Computed values

r2SCAN+U run on trigonal NiPdNpO6 (P-31c) finished: ΔHf = -1.79 eV per atom
r2SCAN shifted to the HSE06 gap run on monoclinic Pb3Zr2TiO9 (Cm) finished: refractive index in the long-wavelength limit = 2.33, optical dielectric constant = 5.43, refractive index at 589 nm = 2.41, long-wavelength birefringence = 0.040, optical birefringence at 589 nm = 0.047, Abbe number (νd) = 22
r2SCAN run on tetragonal La2Ni4AlSi3 (P-4m2) finished: La 5d PDOS at EF (states/eV/La atom) = 0.80, La 4f PDOS at EF (states/eV/La atom) = 0.074, Ni 3d PDOS at EF (states/eV/Ni atom) = 0.62, Al 3p PDOS at EF (states/eV/Al atom) = 0.61, Si 3p PDOS at EF (states/eV/Si atom) = 0.47
r2SCAN run on tetragonal CrCo2InC (P4/mmm) finished: saturation magnetization = 0.81 T, spin polarisation P(EF) = -8 %
r2SCAN+rVV10 run on monoclinic ordered MoTe0.5Se1.5 (Pm) finished: Vzz(Te) = 44.8 ×10²¹ V/m², ηQ(Te) = 0.52
r2SCAN run on tetragonal VPd6Sn (P4/mmm) (remark: metallic, and in good metals electrons carry most of the heat) finished: Pugh's ductility index (B/G) = 2.50, longitudinal elastic wave velocity (vl) = 4.94 km s⁻¹, transverse sound velocity = 2.52 km s⁻¹, average speed of sound = 2.82 km s⁻¹, Debye temperature = 339 K, amorphous limit of the lattice thermal conductivity = 0.90 W/(m K)
r2SCAN+U run on tetragonal PbVF5 (I4/m) finished: average electron effective mass = 10.00 m0
r2SCAN run on cubic ScMgCu4 (F-43m) finished: bulk modulus K = 114 GPa